harmonic transition-state theory on rev-vdW-DF2 gives cyclo[C(CH₂)CHCHCHCH]* → cyclo[C(CH)CHCHCHCH]* + H* on Ru(0001) (remark: this method missed its lab check on barriers) a log10(k_1/s⁻¹), forward step, T = 200 °C of 6.9, a log10(k_1/s⁻¹), forward step, T = 300 °C of 7.9, a log10(k_1/s⁻¹), forward step, T = 400 °C of 8.7, a log10(k_rev/s⁻¹) at 300 °C, per site at unit coverages of 8.1 and a log10 of the reactive sticking coefficient at 300 °C of 0.0.